* Si0.5Ge0.5(100)-(2×1), with one Cl on each dimer atom, recoil ejection of Cl from the surface, kick along the outward normal to the Cl atom, which has 1 Cl-Ge bond to the surface and is outermost, 1.22 nm² cell at 0 K: r2SCAN (remark: Bader's method divides the host's own bonds unreliably) mean Bader charge on the bonded Ge neighbors before the kick 0.40 e